DFT-r2SCAN run on ordered Sn0.5Ge0.5 [P63mc], (10-11) surface finished: surface energy = 0.9 J/m²
r2SCAN+rVV10 run on ordered In0.5Al0.5S [Cc] finished: density = 3.47 g/cm³, energy above competing phases = 79 meV/atom, cohesive energy = 4.07 eV/atom
r2SCANh run on CaGeN2 [I-42d] finished: theoretical band gap = 4.1 eV
PBEsol, with the gap widened to HSE06's run on Br2Cl2Ge [F-43m], carriers: electrons finished: electronic permittivity with the gap widened to HSE06's = 2.7, static permittivity with the gap widened to HSE06's = 3.2
DFT-r2SCAN run on Ti6PtPb [F4132] finished: density = 8.36 g/cm³, energy above competing phases = -30 meV/atom, cohesive energy = 5.02 eV/atom, states at Fermi level = 0.88 per eV per atom
DFT-r2SCAN run on B4MoRe3 [P-3m1] finished: energy of formation = -0.3 eV per atom
Boltzmann equation in the hybrid HSE06 run on Cu3GeO11Ta3 [R-3c], temperature: 300 finished: mean lattice thermal conductivity at 300 K by the Boltzmann equation in HSE06 = 2.47 W/(m K), lattice thermal conductivity in its worst direction at 300 K by the Boltzmann equation in HSE06 = 2.28 W/(m K), ratio of the best direction's lattice thermal conductivity to the worst's at 300 K by the Boltzmann equation in HSE06 = 1.25, mean width of the phonons, as a share of their frequency, in HSE06 at 300 K = 3.4 %, share of the lattice thermal conductivity that is tunnelling between modes in HSE06 at 300 K = 25 %
r2SCAN+rVV10 run on PtSnSe [P213], (201) surface finished: surface energy = 1.3 J/m²
DFT-PBEsol run on AgBa2N [Cmcm] finished: net moment = 0.0 μB per atom
DFT-r2SCAN run on Ru4Sc3Sn [P4/mmm], (101) surface finished: surface energy = 2.1 J/m²
r2SCAN+rVV10 run on ordered CdTe0.75Se0.25 [Pmm2], (010) surface finished: surface energy = 0.4 J/m²
r2SCAN+rVV10 run on BiO4SeYZr [R3m] finished: volume = 15 Å³ per atom
r2SCAN+rVV10 run on Ga2Te5 [I4/m], temperature: 300 finished: lattice thermal conductivity in its best direction at 300 K by the Boltzmann equation in r2SCAN = 4.22 W/(m K), mean lattice thermal conductivity with one isotope of each element at 300 K by the Boltzmann equation in r2SCAN = 3.15 W/(m K), share of the heat-carrying phonons' scattering that is by four-phonon collisions at 300 K by the Boltzmann equation in r2SCAN = 7.7 %, free path beyond which half of the heat is carried at 300 K by the Boltzmann equation in r2SCAN = 55.0 nm, lattice thermal conductivity along a at 300 K by the Boltzmann equation in r2SCAN = 2.53 W/(m K), lattice thermal conductivity along b at 300 K by the Boltzmann equation in r2SCAN = 2.53 W/(m K)
strained cells' stresses (r2SCAN+rVV10) run on Sr2CdSb2 [Cmc21], temperature: 600, bands: hse06, carriers: holes, doping: 19 finished: longitudinal modulus, as AMSET was given it = 63 GPa
DFT-r2SCAN run on Ca3S5Sc2 [C2/m] finished: width of the clear window above the lowest plasmon = 1.67 eV, chroma C* = 12, lightness L* = 33, redness a* = 11, yellowness b* = -5, least plasma energy over polarisations = 2.37 eV
DFT-r2SCAN run on C2Ca2O3Zr3 [R-3m] finished: shear modulus = 111 GPa, Young's modulus = 273 GPa
DFT-HSE06 run on AlSi4C4N [Pmn21] finished: complexity factor of the electrons in HSE06 = 2.4, electron mass in HSE06, in the lightest direction = 0.27 mₑ, electron mass in HSE06, in the heaviest direction = 0.48 mₑ, least vertical distance from the electrons' band to the next, near its edge, in HSE06 = 0.00 eV, assured complexity factor of the electrons in HSE06 = 1.3, assured density-of-states mass of the electrons in HSE06 = 0.36 mₑ
DFT-HSE06 run on AlGaO6Te [Cmmm] finished: volume = 10 Å³ per atom
r2SCAN, Reuss's bound at 300 K run on Ru7B3 [P63mc] finished: Reuss bulk modulus at 300 K by r2SCAN = 302.3 GPa
r2SCAN+U run on Mo2O3 [Ia-3] finished: largest atomic moment = 1.79 μB, magnetisation = 0.00 T
DFT-r2SCAN run on CsCuS2 [Cmcm] finished: density = 3.06 g/cm³, energy above competing phases = 57 meV/atom, cohesive energy = 3.33 eV/atom
r2SCAN+rVV10 run on PbBi2Se4 [R-3m], no spin finished: bulk modulus = 37 GPa
DFT-r2SCAN run on GeBr2 [P42/mnm], (201) surface finished: surface energy = 0.0 J/m²
DFT-r2SCAN run on YInTe3 [Fddd], (001) surface finished: ionization potential = 5.5 eV